First-principles data

Calculations on Fe₂As in P4/nmm, No. 129 with DFT-PBE yield a unit-cell parameter a of 3.626 Å and a lattice parameter c of 5.846 Å. Experimentally, it has a = 3.63, c = 5.98 Å (C38).
With OFR2, we obtain for Co₂Al₅ in P6₃/mmc, No. 194 a formation energy from the elements of -0.45 eV/atom. In the lab, it shows a formation enthalpy of -70 kcal/mol (298 K).